DFT results

| Crystal | Symmetry | Method | Mass per unit volume [g/cm^3] | Atomisation energy per atom [eV atom⁻¹] | N(EF) [per eV per atom] |
|---|---|---|---|---|---|
| manganese distannide | I4/mcm | DFT-r2SCAN | 7.68 | 3.23 | 0.36 |